tantalum diselenide, neutral Se-on-Ta antisite in a sheet, 36-atom cell
functional: r2SCAN+D3(BJ)
calculated ε(lowest unoccupied) − ε(highest occupied): 0.000 eV

BaGeP2 [I-42d], neutral Ge-on-P antisite, 32-atom cell
functional: PBEsol
calculated ε(lowest unoccupied) − ε(highest occupied): 0.000 eV
calculated width of the largest electronic gap close to E_F: 0.248 eV

As3In6PSb2 [P-4m2]
functional: PBEsol+D3
calculated ε(lowest unoccupied) − ε(highest occupied): 0.000 eV

Sn4S3Se4Te [R3m], neutral Te-on-Sn antisite (next to 3 S and 3 Se), 24-atom cell
functional: optB88-vdW
calculated ε(lowest unoccupied) − ε(highest occupied): 0.000 eV